Calculated properties

DFT (PBEsol) predicts that W5MoN6 (space group P3m1) has a V/N of 12 Å^3/atom.
PET-OMat-S (machine-learned potential) predicts that Al2AsSb (space group P-4m2) has a c44 of 41.72 GPa.
DFT (PBE) predicts that ordered In0.75Ga0.25Se (space group I422, tetragonal) (under biaxial strain of -2.4% in the (110) plane) has a strain energy of 5.839 meV atom⁻¹ and an average in-plane normal stress (+ tensile, − compressive) of -1.482 GPa.
MACE-MPA-0 (machine-learned potential) gives Ti4FeIr2Co (space group R-3m) a Voigt–Reuss–Hill shear modulus of 59.28 GPa, a VRH Young's modulus of 160.4 GPa, a c11 of 277.6 GPa, a c12 of 145.1 GPa, a c13 of 126.0 GPa and a c33 of 290.9 GPa.